Be5Ti (P6/mmm) was studied in r²SCAN, where its density of electronic states g(E) within roughly 0.2 eV on either side of the Fermi level equals 0.297 states/eV per atom, its Hill shear modulus equals 140.4 GPa, its Young's modulus E in the Hill approximation equals 309.8 GPa, its elastic tensor component C11 equals 292.2 GPa, its elastic tensor component C12 equals 64.60 GPa and its elastic tensor component C13 equals 37.23 GPa.